We ran r²SCAN on HSE06 geometries on Ti substituting for Hf in polar orthorhombic HfO2 (Pca2_1) (charge +1, spin 1/2, about C1 symmetry, nucleus: Hf with 7 O at 2.09 to 2.23 Å, 2.13 Å from the atom with the most spin) (remark: hardly checked against measurements for such a metal; a lower, rearranged state exists; the electron may be partly the host's own; the isotropic part lacks core polarization) and found that its Hf-177 isotropic HFCC is -16.6 MHz and its dipolar ¹⁷⁷Hf hyperfine coupling constant T (A∥ = a_iso + 2T) is -0.47 MHz.